DFT results

When a neutral helium interstitial ($\mathrm{He_{i}}$) in BaMnWO$_6$ in P312 (27-atom cell) is calculated with WC, the computed largest energy gap near the Fermi level is 1.540 eV and the computed electronic gap between occupied and empty levels is 1.540 eV.

We ran r2SCAN meta-GGA on LiGaSTe in Cc and found that its mean atomic volume is 24.7 A^3/atom.